DFT results

With HSE06 hybrid DFT, we obtain for a zinc-for-aluminum substitution next to a gallium-for-aluminum substitution in alpha-Al₂O₃ (charge 0, spin 1/2, about C1 symmetry, nucleus: O with 3 Al at 1.88 to 2.02 Å, with the most spin) (remark: HSE06, which gave the structure, may spread the hole too far) a spin-up minus spin-down p occupation in the atom's PAW sphere of 0.521 electrons. With HSE06 hybrid DFT, we obtain for Te on O's site in monoclinic HfO2 [P21/c] (charge +1, spin 1/2, on the O site with 3 Hf at a mean 2.08 Å, about C1 symmetry, nucleus: O with 3 Hf at 2.09 to 2.34 Å, 2.43 Å from the atom with the most spin) (remark: this charge is never the stable one) a spin-up minus spin-down p occupation in the atom's PAW sphere of 0.115 electrons.